At the r2SCAN level, SnTa2O6 (space group Pnma, No. 62) shows a magnetic moment of 0.00 μB/atom.
At the r2SCAN level, CdGe3O7 (space group P-1) shows a magnetic moment of 0.00 μB/atom.